rev-vdW-DF2 run on CdSn₂O₃ (P4/nmm) finished: volume per atom = 19.0 A^3/atom
rev-vdW-DF2 run on ordered SnS₀.₇₅SeTe₀.₂₅ (P3m1), -3% uniaxial strain along [0001] finished: volume per atom = 25.1 A^3/atom
DFT-PBEsol run on ordered Hf₀.₅Zr₀.₅O₂ (P-4m2), at 12 GPa finished: volume per atom = 10.4 A^3/atom
DFT (LDA) run on ordered In₀.₇₅Al₀.₂₅N (Pc) finished: computed band-gap energy = 0.54 eV